Computed values

| Formula | Space group | Case | Functional | Nearest-neighbor P-S distance (charge state +2) [angstrom] | off-center displacement of P (charge state +2) [angstrom] | Nearest-neighbor P-S distance (charge state +1) [angstrom] | off-center displacement of P (charge state +1) [angstrom] | Nearest-neighbor P-Cd distance (charge state 0) [angstrom] | off-center displacement of P (charge state 0) [angstrom] |
|---|---|---|---|---|---|---|---|---|---|
| zinc-blende CdS | F-43m | P on S's site | r²SCAN | 2.11 | 1.10 | 2.21 | 0.71 | 2.49 | 0.05 |